Simulation summary

Ce4O4S3 (space group Pbam, No. 55), for T = 300 K / r²SCAN / phonon frequency at 50% of cumulative κ_lat (grain size 100 nm): 56 1/cm / phonon frequency at 90% of cumulative κ_lat (grain size 100 nm): 165 1/cm
OsSb2 (space group Pnnm, No. 58), for T = 600 K / r²SCAN / phonon frequency at 50% of cumulative κ_lat (grain size 100 nm): 95 1/cm / phonon frequency at 90% of cumulative κ_lat (grain size 100 nm): 165 1/cm
Ag3NbSe2S2 (space group Cmm2), at 300 K / r2SCAN+rVV10 / phonon frequency at 50% of cumulative κ_lat (grain size 100 nm): 25 1/cm / phonon frequency at 90% of cumulative κ_lat (grain size 100 nm): 52 1/cm
RuGdO4 (space group C2/c, No. 15), for T = 600 K / r²SCAN / phonon frequency at 50% of cumulative κ_lat (grain size 100 nm): 79 1/cm / phonon frequency at 90% of cumulative κ_lat (grain size 100 nm): 456 1/cm
NiMgGe2O6 (space group C2/c, No. 15), for T = 300 K / r2SCAN+U / phonon frequency at 50% of cumulative κ_lat (grain size 100 nm): 84 1/cm / phonon frequency at 90% of cumulative κ_lat (grain size 100 nm): 226 1/cm
VCa5N5 (space group Pbcm, No. 57), for T = 300 K / r²SCAN / phonon frequency at 50% of cumulative κ_lat (grain size 100 nm): 86 1/cm / phonon frequency at 90% of cumulative κ_lat (grain size 100 nm): 244 1/cm
MoO3 (space group P63/m, No. 176), for T = 600 K / r²SCAN / phonon frequency at 50% of cumulative κ_lat (grain size 100 nm): 87 1/cm / phonon frequency at 90% of cumulative κ_lat (grain size 100 nm): 660 1/cm
C22H12MnO8 (space group P-1, No. 2), for T = 300 K / r2SCAN+rVV10 / phonon frequency at 50% of cumulative κ_lat (grain size 100 nm): 53 1/cm / phonon frequency at 90% of cumulative κ_lat (grain size 100 nm): 254 1/cm
MgNiO2 (space group R-3m), at 600 K / r2SCAN+U / phonon frequency at 50% of cumulative κ_lat (grain size 100 nm): 178 1/cm / phonon frequency at 90% of cumulative κ_lat (grain size 100 nm): 392 1/cm
BaVTeO6 (space group P-31c), at 600 K / r²SCAN / phonon frequency at 50% of cumulative κ_lat (grain size 100 nm): 60 1/cm / phonon frequency at 90% of cumulative κ_lat (grain size 100 nm): 302 1/cm
In2ScFeO6 (space group R3, No. 146), for T = 300 K / r2SCAN+U / phonon frequency at 50% of cumulative κ_lat (grain size 100 nm): 91 1/cm / phonon frequency at 90% of cumulative κ_lat (grain size 100 nm): 226 1/cm
HgCu2O4 (space group I41/a, No. 88), for T = 300 K / r²SCAN / phonon frequency at 50% of cumulative κ_lat (grain size 100 nm): 61 1/cm / phonon frequency at 90% of cumulative κ_lat (grain size 100 nm): 280 1/cm
MoVSc2O6 (space group R3, No. 146), for T = 300 K / r2SCAN+U / phonon frequency at 50% of cumulative κ_lat (grain size 100 nm): 111 1/cm / phonon frequency at 90% of cumulative κ_lat (grain size 100 nm): 259 1/cm
AgMg2InS4 (space group I-42m), at 300 K / r²SCAN / phonon frequency at 50% of cumulative κ_lat (grain size 100 nm): 80 1/cm / phonon frequency at 90% of cumulative κ_lat (grain size 100 nm): 151 1/cm
MnCu2GeS4 (space group I-42m, No. 121), for T = 600 K / r²SCAN / phonon frequency at 50% of cumulative κ_lat (grain size 100 nm): 47 1/cm / phonon frequency at 90% of cumulative κ_lat (grain size 100 nm): 101 1/cm
InLa3O6 (space group Cmc21, No. 36), for T = 300 K / r²SCAN / phonon frequency at 50% of cumulative κ_lat (grain size 100 nm): 57 1/cm / phonon frequency at 90% of cumulative κ_lat (grain size 100 nm): 167 1/cm
Al2CaSi2O8 (space group P-3c1, No. 165), for T = 600 K / r²SCAN / phonon frequency at 50% of cumulative κ_lat (grain size 100 nm): 115 1/cm / phonon frequency at 90% of cumulative κ_lat (grain size 100 nm): 391 1/cm
ordered Hf0.5Ti0.5O2 (space group P21212, No. 18), for T = 600 K / r²SCAN / phonon frequency at 50% of cumulative κ_lat (grain size 100 nm): 73 1/cm / phonon frequency at 90% of cumulative κ_lat (grain size 100 nm): 336 1/cm
double perovskite RuErBa2O6, for T = 300 K / r²SCAN / phonon frequency at 50% of cumulative κ_lat (grain size 100 nm): 126 1/cm / phonon frequency at 90% of cumulative κ_lat (grain size 100 nm): 219 1/cm
calcite-type AlBO3, for T = 300 K / r²SCAN / phonon frequency at 50% of cumulative κ_lat (grain size 100 nm): 250 1/cm / phonon frequency at 90% of cumulative κ_lat (grain size 100 nm): 401 1/cm
CrInMnS4 (space group Imma, No. 74), for T = 600 K / r²SCAN / phonon frequency at 50% of cumulative κ_lat (grain size 100 nm): 56 1/cm / phonon frequency at 90% of cumulative κ_lat (grain size 100 nm): 192 1/cm
pyrite-type MgTe2, for T = 300 K / r2SCAN+rVV10 / phonon frequency at 50% of cumulative κ_lat (grain size 100 nm): 59 1/cm / phonon frequency at 90% of cumulative κ_lat (grain size 100 nm): 87 1/cm
UB4O8 (space group C2/c, No. 15), for T = 300 K / r2SCAN+U / phonon frequency at 50% of cumulative κ_lat (grain size 100 nm): 177 1/cm / phonon frequency at 90% of cumulative κ_lat (grain size 100 nm): 494 1/cm
NbSe3 (space group P21/m, No. 11), for T = 300 K / r2SCAN+rVV10 / phonon frequency at 50% of cumulative κ_lat (grain size 100 nm): 59 1/cm / phonon frequency at 90% of cumulative κ_lat (grain size 100 nm): 163 1/cm